Computed values

Calculations on As substituting for one Ni atom at a depth of 5.0 Å in Ni/Si-terminated NiSi(010) (axes chosen so that b < a < c) with RPBE on rescaled rev-vdW-DF2 geometries (remark: the same calculation in rev-vdW-DF2 missed its lab check on pure metals) yield a substitution energy of As for Ni (As referenced to gas-phase AsH₃ minus 3/2 H₂, Ni to ferromagnetic bulk Ni) of 3.05 eV.
With r2SCAN molecular dynamics, we obtain for the recoil ejection of SiH from the surface of Si0.5Ge0.5(100)-(2×1), with one H on each dimer atom (kick along the outward normal to the group SiH as a whole, which has 3 Si-Ge bonds to the surface and whose Si lies 1.47 Å below the highest atom, 1.22 nm² cell at 0 K, one trajectory after a recoil of 8.318 eV) a net rise of the SiH over the first 7.36 fs of 0.53 angstrom, a net rise of the SiH over the first 15.29 fs of 1.05 angstrom, a net rise of the SiH over the first 24.3 fs of 1.52 angstrom, a net rise of the SiH over the first 35.74 fs of 2.00 angstrom, a net rise of the SiH over the first 50.16 fs of 2.51 angstrom and a net rise of the SiH over the first 68.51 fs of 3.06 angstrom.
Calculations on a free-standing (101) slab of tetragonal (P42/nmc) HfO₂ with 5 cation layers (reference cell for hkl: 3.6 × 3.6 × 5.2 Å, adsorbate loading per face: 6 H₂O per 45 Å²) with r2SCAN on r2SCAN+rVV10 geometries (remark: the same calculation in r2SCAN+rVV10 missed its lab check) yield a surface formation energy (mean of both faces, relative to the crystal and free H2O at 0 K) of -0.82 J m-2 and a [E(slab + n H₂O) − E(bare slab) − n E(H₂O)]/n of -0.993 eV.
Calculations on a C atom (in C4H9S; bonded to 3 H and C) of reacted BuSH (split into C4H9S (on Co) and H (on Co)) on bare Co(0001) slab (at a coverage of 1.19/nm²) with r2SCAN+rVV10 (remark: other products may be lower) yield a length of the shortest carbon–hydrogen bond of 1.09 angstrom, a longest C-H bond distance of 1.10 angstrom, a bonded C–C distance of 1.52 angstrom and a z coordinate relative to the highest non-hydrogen atom of the slab without adsorbate of 3.7 angstrom.
Calculations on the Σ27 (115)[1-10] symmetric tilt grain boundary in fluorite CoSi2 with r2SCAN yield a closest Co-Co approach of 2.47 angstrom, a shortest Co–Si interatomic distance of 2.20 angstrom and a closest Si-Si approach of 2.30 angstrom.
With r2SCAN-D4/SMD//B3LYP-D4, we obtain for the aqueous reaction HF + H6O9Si3 (SMILES O[Si]1(O)O[Si](O)(O)O[Si](O)(O)O1) → Si(OH)3(OSi(OH)2(OSiF(OH)2)) (undissociated solutes at 1 mol L⁻¹ in pure water, no explicit solvent molecules) (remark: checked against only a few measurements; the continuum hydrates HF too weakly) a free-energy change ΔG from reactants to products at 25 °C of -23.5 kJ mol⁻¹.
Calculations on the reaction O-H* + HfCp2Me2 → O-Hf(C5H5)2Me* + CH4 (HfCp2Me2 = bis(cyclopentadienyl)dimethylhafnium) on a-Al₂O₃ with a surface OH coverage of 7.2 per nm² (10 Pa gas pressure, 1.11 nm² cell) with transition-state theory on ωB97M-V//r2SCAN+rVV10 (remark: r2SCAN+rVV10 missed its lab check on sticking probabilities; includes a surface proton's move; one patch of a glass that a learned potential made; the slab has a lower form) yield an Arrhenius parameter Ea for the rate constant from the adsorbed state at 250 °C of 0.32 eV and a log k (base 10, k in s⁻¹) for the surface reaction from the adsorbed state at 250 °C of 10.0.
Calculations on the gas-phase dissociative ionization e⁻ + SiMe3(CH2tBu) → SiMe3⁺ + CH2tBu + 2 e⁻ with ωB97M-V//ωB97X-D3(BJ) (remark: not checked against measurements) yield a minimum energy thermochemically required for the reaction at 0 K of 9.91 eV.